Calculated properties

According to GGA-PBEsol, trigonal Sr<sub>3</sub>P<sub>2</sub> (P-3m1) has an atomic volume of 29 Å3/atom.
According to HSE, a Cd<sub>Cu</sub> center in monoclinic ZnCu<sub>2</sub>SiS<sub>3</sub>Se (Cm) (1-in-8 replacement) has a theoretical largest energy gap near the Fermi level of 1.952 eV and a theoretical gap between the highest occupied and lowest unoccupied levels of 0.000 eV.